Calculated properties

RPBE ΔSCF on r2SCAN+rVV10 geometries run on adsorbate-free Cu (111) facet, Al atom (bonded to 9 Cu of the surface) of the adsorbed product of the step AlMe* → Al* + Me* (earlier: AlMe3 monomer dissociates at its bond to Me, then the fragment gives Me to the face), adsorbed at an areal density of 1.14/nm² (remark: its lab check passed, but had no case like this; its calibration, in a metal, may not carry over; the product may have lower forms) finished: Al 2p3/2 core-level binding energy relative to E_F (calibrated against one experimental peak) = 72.45 eV